Computed values

With DFT-HSE06, we obtain for Si in an interstitial position in 3C-GaP (charge state +2) (remark: from a small supercell, whose images affect the defect strongly) an on-site force constant of Si (in any direction) of 8.7 eV/Å².

Calculations on interstitial Si in wurtzite AlN [P63mc] (charge +4) with DFT-HSE06 (remark: rough, as an atom is too loosely held to be harmonic) yield an on-site force constant of Si (softest direction) of 18.8 eV/Å², an on-site force constant of Si (intermediate direction) of 26.1 eV/Å² and an on-site force constant of Si (stiffest direction) of 53.3 eV/Å².

Calculations on interstitial Si in zinc-blende BP [F-43m] (neutral) with DFT-PBEsol (remark: from a small supercell, whose images affect the defect strongly) yield an on-site force constant of Si (softest direction) of 8.3 eV/Å², an on-site force constant of Si (intermediate direction) of 14.3 eV/Å² and an on-site force constant of Si (stiffest direction) of 30.1 eV/Å².

Calculations on Si on Be's site in wurtzite BeO [P63mc] (neutral) with DFT-r2SCAN yield an on-site force constant of Si (softest direction) of 24.8 eV/Å², an on-site force constant of Si (intermediate direction) of 30.0 eV/Å² and an on-site force constant of Si (stiffest direction) of 34.2 eV/Å².

With DFT-r2SCAN, we obtain for Si replacing P in cubic InP [#216] (charge state -1) an on-site force constant of Si (in any direction) of 11.6 eV/Å².

With DFT-r2SCAN, we obtain for Si replacing N in BN [#216] (charge state -1) an on-site force constant of Si (in any direction) of 48.8 eV/Å².

Calculations on Si replacing Sb in zinc-blende GaSb (charge state -1) with DFT-r2SCAN yield an on-site force constant of Si (in any direction) of 10.8 eV/Å².

Calculations on 3C-SiC [F-43m] with DFT-r2SCAN yield an on-site force constant of Si (in any direction) of 26.3 eV/Å².